* MgAl2Se4 (P-42m): PET-MAD-S 1.6+D3(BJ) (machine-learned potential) elastic constant C44 29.01 GPa, Poisson's ratio (Hill average) 0.276
* Pb2SeS3 (Fmm2): r²SCAN volume 24.7 Å³/atom
* orthorhombic ordered Mg$_{0.25}$Cd$_{0.75}$Te (#25), applied [001]–[010] shear of +2.4%: HSE mean distance to the nearest neighbour 2.816 Å, shortest distance from Te to its first shell of neighbours 2.791 Å, longest distance from Te to its first shell of neighbours 2.852 Å
* tetragonal MgLaZn$_2$Cd (#119): HSE calculated band gap 0.00 eV
* SrSnPbTe3 (Imm2): GGA-PBEsol elastic Debye temperature 186.2 K
* orthorhombic ordered Ga$_{0.25}$Al$_{0.75}$As$_{0.75}$P$_{0.25}$ (#25): r²SCAN lowest optical phonon at the zone centre (negative if imaginary) 79.94 cm⁻¹, mean lattice thermal conductivity at 300 K 37.33 W/(m K), mean lattice thermal conductivity at 300 K with a single isotope of each element 37.74 W/(m K)
* trigonal Cd$_3$Zn$_3$S$_2$Te$_4$ (#156), applied [1$\bar{1}$00]–[0001] shear of +2.25%: GW (G₀W₀@r²SCAN) calculated band gap 1.01 eV
* rhombohedral ordered Cd$_{0.6}$Hg$_{0.4}$S$_{0.8}$Te$_{0.2}$ (#160): GGA-PBEsol (remark: metallic, and in good metals electrons carry most of the heat; the lattice part leaves out scattering by electrons, so may be too high) lowest optical phonon at the zone centre (negative if imaginary) 17.08 cm⁻¹, mean lattice thermal conductivity at 300 K 1.025 W/(m K), lattice thermal conductivity across the c axis at 300 K 1.363 W/(m K), mean lattice thermal conductivity at 300 K with a single isotope of each element 1.044 W/(m K)
* orthorhombic Sr$_2$CdO$_3$ (#44): DSH calculated band gap 3.92 eV
* trigonal BaLaPd$_2$P$_2$ (#164), under 3 GPa: r²SCAN+SOC volume 22.0 Å³/atom
* B2 PdCu, -1.5% (111) biaxial strain, out-of-plane dimension fixed: MEAM (force field) energy relative to the unstrained cell 7.367 meV/atom, mean in-plane stress, positive in tension -6.455 GPa
* triclinic YPSe$_4$ (#2), under 0.5 GPa: rVV10 lowest optical phonon at the zone centre (negative if imaginary) 51.50 cm⁻¹
* monoclinic Cu$_5$Ge (#12): HSE (remark: without LO-TO splitting) highest zone-center phonon frequency 221 cm-1
* orthorhombic PtSiS (#29), under 5 GPa: GGA-PBEsol static dielectric constant 18.9
* orthorhombic V$_3$Ir$_5$ (#38): PET-OMat-S (machine-learned potential) bulk modulus 281 GPa
* monoclinic Y2O3 (C2/m): HSE lowest optical phonon at the zone centre (negative if imaginary) 92.15 cm⁻¹